DFT results

At the MS-B86bl level, a substitutional Ru impurity at the vanadium site in tetragonal lanthanum orthovanadate in No. 141 (1/6 substitution) shows a total spin magnetic moment of the cell of 1 Bohr magnetons and a largest single-site spin moment (m_max) of 0.612 Bohr magnetons.
According to PET-MAD-S 1.6 (machine-learned potential), a neutral Pt vacancy (6-fold site) in CaMg2Pt9 in No. 166 (36-atom supercell, referenced to the pure elements) has a formation enthalpy of 1.66 eV.
According to AM05, a (010)-oriented surface of HfTiGe4 in No. 38 (5.6 Å thick film) (remark: doubtful: it includes the strain energy of another functional's geometry) has a surface energy per unit area of 1.84 J/m².
According to vdW-DF3-opt2, a (100)-oriented surface of Ru3Al2B2 in No. 65 (7.6 Å thick film) has a density of states within about 0.2 eV of the Fermi energy of 0.538 states/eV per atom.
At the N12 level, Cd substituting for Au (10-fold site) in Au2Cu2Sn in I4mm (1 in 10) shows a density of states within about 0.4 eV of the Fermi energy of 0.290 states/eV per atom.
At the DFT-PBEsol level, Ga3S4 in I41/amd shows a density of states within about 0.4 eV of the Fermi energy of 0.263 states/eV per atom.
At the DFT-HSE06 level, a two-dimensional (2D) nanosheet of HfSnPtS6 in No. 149 (1 monolayer) shows a calculated E_g^dir of 2.743 eV.
At the vdW-DF-cx level, TiTaSb in No. 139 shows a calculated bandgap of 0.00 eV.
At the DFT-r2SCAN level, MnPt7Si2 in No. 139 (remark: not the ground state) shows a magnetic moment of 0.45 μB/atom.
At the DFT-PBEsol level, Fe2Co2Al in No. 166 shows a cell volume per atom of 11.3 A^3/atom.
According to DFT-r2SCAN, a neutral Sb vacancy (site 3 of 5) in Al6AsSb5 in No. 8 (calculated in a cell of 48 atoms) has a mean radial displacement of the defect's first coordination shell (positive outward) of -0.350 Å and a displacement d_max of the most displaced host atom of 0.740 Å.
According to DFT-PBEsol, the (001) surface of LaSbO4 in C2/c (10.2 Å film) has an ionisation energy of 5.68 eV.
At the DFT-r2SCAN level, the (100) surface of Cs2MoOCl5 in I4mm (3.6 Å film) shows an ionisation energy of 5.77 eV.
According to DFT-r2SCAN, a neutral H interstitial in Sr3Ir4Sn4 in I-42m (33-atom cell, from the pure elements) has a formation enthalpy of -0.10 eV.
According to HSE12s, B8 aluminum monophosphide has a density of states within about 0.4 eV of the Fermi energy of 0.119 states/eV per atom.
At the DFT-PBEsol level, Fe2CrMn in No. 71 shows an incompressibility of 248 GPa.